Simulation summary

vdW-DF predicts that Sr2AuAs in Fm-3m (lattice parameters set to Ca2AuAs values) has a minimum optical phonon frequency ω_min at the Γ point (imaginary modes negative) of 94.59 cm⁻¹. r2SCAN predicts that ZnO in F-43m (+1.2% strain applied along the [001] axis) has a minimum optical phonon frequency ω_min at the Γ point (imaginary modes negative) of 386.0 cm⁻¹. rVV10 predicts that NiAlF6 in C2/m has a minimum optical phonon frequency ω_min at the Γ point (imaginary modes negative) of 125.0 cm⁻¹. r2SCAN gives orthorhombic Cu2GeSe3 ((010) plane strained biaxially by +1%, remaining dimensions unchanged) a minimum optical phonon frequency ω_min at the Γ point (imaginary modes negative) of 54.95 cm⁻¹. PBEsol gives CsMg4As3 in P4/mmm a minimum optical phonon frequency ω_min at the Γ point (imaginary modes negative) of 39.33 cm⁻¹. r2SCAN predicts that SrRhCl6 in R-3m (remark: doubtful: it relaxed to a cell whose proportions differ from the given one's by over 8%) has a minimum optical phonon frequency ω_min at the Γ point (imaginary modes negative) of -43.99 cm⁻¹. r2SCAN gives Sc2HfN3 in Immm a minimum optical phonon frequency ω_min at the Γ point (imaginary modes negative) of 182.2 cm⁻¹. PBEsol gives Al3GaS4Se2 in Cm a minimum optical phonon frequency ω_min at the Γ point (imaginary modes negative) of 54.55 cm⁻¹, a mean electronic dielectric constant ε∞ of 5.107 and an orientationally averaged refractive index in the long-wavelength limit of 2.260. r2SCAN predicts that Cu4SiGeS6 in Cm has a minimum optical phonon frequency ω_min at the Γ point (imaginary modes negative) of 67.52 cm⁻¹. PBEsol gives chalcopyrite CdGeP2 in I-42d (+0.5% biaxial strain in the (001) plane) a minimum optical phonon frequency ω_min at the Γ point (imaginary modes negative) of 60.39 cm⁻¹. GAM predicts that CaMgPd2Al2 in P-3m1 (remark: doubtful: it relaxed to a cell whose proportions differ from the given one's by over 8%) has a minimum optical phonon frequency ω_min at the Γ point (imaginary modes negative) of 87.62 cm⁻¹. PET-OMat-S (machine-learned potential) predicts that Co3PdGeSi3 in R3 has a minimum optical phonon frequency ω_min at the Γ point (imaginary modes negative) of 117.4 cm⁻¹. r2SCAN predicts that chalcopyrite AgAlS2 (+2% uniaxial deformation along [001], cell otherwise fixed) has a minimum optical phonon frequency ω_min at the Γ point (imaginary modes negative) of 40.14 cm⁻¹, a mean electronic dielectric constant ε∞ of 5.228, an orientationally averaged refractive index in the long-wavelength limit of 2.287 and a birefringence (ne − no) of -0.061. When unstrained AgAlS2 (chalcopyrite, I-42d) is measured, the refractive index is 2.3. r2SCAN gives MgS2 in Pa-3 (under biaxial strain of +2% in the (001) plane) a minimum optical phonon frequency ω_min at the Γ point (imaginary modes negative) of 125.6 cm⁻¹, an average κL at 300 K of 9.684 W/m·K and an isotropic average of the lattice thermal conductivity tensor at 300 K in the absence of isotopic disorder of 9.916 W/m·K. r2SCAN predicts that MoIr3 in P63/mmc (under biaxial strain of -1.2% in the (11-20) plane) has a minimum optical phonon frequency ω_min at the Γ point (imaginary modes negative) of 102.3 cm⁻¹. PET-OMat-S (machine-learned potential) gives TaTiVN3 in P3 a minimum optical phonon frequency ω_min at the Γ point (imaginary modes negative) of 156.7 cm⁻¹. PBEsol gives LiScTe2 in P3m1 a minimum optical phonon frequency ω_min at the Γ point (imaginary modes negative) of 79.53 cm⁻¹. MACE-MPA-0 (machine-learned potential) gives Cd3ZnTe4 in R3m a minimum optical phonon frequency ω_min at the Γ point (imaginary modes negative) of 23.01 cm⁻¹. HSE06 gives Nb5Mo in Cmmm (-3.6% uniaxial strain along [010], other dimensions held) (remark: doubtful: differences from other cells or methods may come from unequal k-meshes, smearings or other settings) a minimum optical phonon frequency ω_min at the Γ point (imaginary modes negative) of 124.1 cm⁻¹. PBEsol gives Hg2CdTe3 in Imm2 a minimum optical phonon frequency ω_min at the Γ point (imaginary modes negative) of 22.85 cm⁻¹, an average κL at 300 K of 1.569 W/m·K and an isotropic average of the lattice thermal conductivity tensor at 300 K in the absence of isotopic disorder of 1.575 W/m·K. HISS gives Mg2Sn2P3As in C2 (under biaxial strain of +2.25% in the (001) plane) a minimum optical phonon frequency ω_min at the Γ point (imaginary modes negative) of 91.19 cm⁻¹. SevenNet-0 (machine-learned potential) predicts that SnSe2 in P21 has a minimum optical phonon frequency ω_min at the Γ point (imaginary modes negative) of 19.36 cm⁻¹. r2SCAN predicts that Hf2CrPd in Fm-3m has a minimum optical phonon frequency ω_min at the Γ point (imaginary modes negative) of 147.3 cm⁻¹. LDA predicts that NaCuS in P63/mmc has a minimum optical phonon frequency ω_min at the Γ point (imaginary modes negative) of 63.60 cm⁻¹. HSE06 predicts that BaPdInGa in R3m has a minimum optical phonon frequency ω_min at the Γ point (imaginary modes negative) of 69.49 cm⁻¹. rVV10 predicts that SO2 in Pmc21 has a minimum optical phonon frequency ω_min at the Γ point (imaginary modes negative) of -160.3 cm⁻¹. MACE-MPA-0 (machine-learned potential) predicts that BaLa in Cmmm (remark: doubtful: it relaxed to a cell whose proportions differ from the given one's by over 8%) has a minimum optical phonon frequency ω_min at the Γ point (imaginary modes negative) of -29.56 cm⁻¹. PBEsol gives TiTaWGa in F-43m a minimum optical phonon frequency ω_min at the Γ point (imaginary modes negative) of 147.0 cm⁻¹. PET-OMat-S (machine-learned potential) gives ordered Sn0.375Si0.125Ge0.5 in Cm (-3% strain applied along the [001] axis) a minimum optical phonon frequency ω_min at the Γ point (imaginary modes negative) of 32.16 cm⁻¹. PET-OMat-S (machine-learned potential) predicts that ZnSiAs2 in R3m has a minimum optical phonon frequency ω_min at the Γ point (imaginary modes negative) of 59.91 cm⁻¹. r2SCAN predicts that ordered NbAs0.5P0.5 in Pc has a minimum optical phonon frequency ω_min at the Γ point (imaginary modes negative) of 142.6 cm⁻¹. SevenNet-l3i5 (machine-learned potential) predicts that SiPtO4 in I41md has a minimum optical phonon frequency ω_min at the Γ point (imaginary modes negative) of 89.01 cm⁻¹.